First-principles data

Compound & Space group & Method & Result \\
\hline
NiPdAuZn & F-43m & r2SCAN & nearest-neighbour bond length d(Ni–Au) 2.63 angstrom; nearest-neighbour bond length d(Ni–Pd) 2.63 angstrom; nearest-neighbour bond length d(Pd–Zn) 2.63 angstrom \\
CoH10As4O16 & P-1 & r²SCAN+U+rVV10 & nearest-neighbour bond length d(H–O) 0.98 angstrom; nearest-neighbour bond length d(As–O) 1.66 angstrom; nearest-neighbour bond length d(Co–O) 2.04 angstrom \\
NaLiS & Pnma & r2SCAN & nearest-neighbour bond length d(Li–S) 2.47 angstrom; nearest-neighbour bond length d(Na–S) 2.80 angstrom \\
triclinic AcCuOsO$_{6}$ & P1 & r2SCAN & nearest-neighbour bond length d(Os–O) 1.78 angstrom; nearest-neighbour bond length d(Cu–O) 1.88 angstrom; nearest-neighbour bond length d(Ac–O) 2.45 angstrom \\